{"formula": "SiMe3(NHSiMe3) adsorbed on bare Ti(0001)", "case": "adsorbed as the whole molecule, 0.84 per square nanometre", "xc": "rev-vdW-DF2", "remark": "the program warned about an electronic state; at best metastable, as a reacted form is lower in r2SCAN+rVV10", "shortest N-Ti bond length between adsorbate and surface [Å]": 2.28}